r2SCAN+rVV10 gives a bilayer with MoSTe on top of Mo$_{x}$W$_{1-x}$S$_{2}$ (x = 0.25) a binding energy per unit area of 17.97 meV Å⁻², an interlayer distance d of 3.706 Å and an interface dipole Δ of -0.094 eV.
r2SCAN+rVV10 with HSE06 band edges gives 1L PbI$_{2}$ in contact with Al(110) (remark: this method failed a lab check: a barrier's change between two contacts, against spectra) a φ$_{Bp}$ of 2.729 eV.